DFT results

Crystal & Symmetry & Case & Theory & Result \\
\hline
Cs2CaCl2I2 & I4/mmm & - & WC & conduction-band effective mass 0.33 m_0 \\
B2 NiAl & Pm-3m & +4.5% shear strain between [001] and [110] & DFT-PBEsol & electronic DOS in a window of about ±0.2 eV centered on the Fermi energy 0.414 states/eV per atom; mean Fermi velocity ⟨vF⟩ 7.026 10⁵ m/s; ΔE vs. the undeformed cell 10.03 meV atom⁻¹; shear stress component 6.007 GPa \\